Computed values

| crystal | system | method | remark | quadrupole coupling C_Q of ¹⁷O [MHz] |
|---|---|---|---|---|
| amorphous InGaZnO4 of low density (5.53 g/cm³) | O atom (bonded to 2 Ga and 1 Zn; 3.34 Å from the defect) at an O vacancy (charge +2; the missing O was bonded to 1 In, 2 Ga and 1 Zn; nearest metals In at 2.4 Å, Ga at 2.5 Å, Zn at 2.5 Å, Ga at 2.7 Å and Ga at 3.3 Å) | HSE06 on r²SCAN geometries | such values missed their lab check; a learned potential made the glass | 5.61 |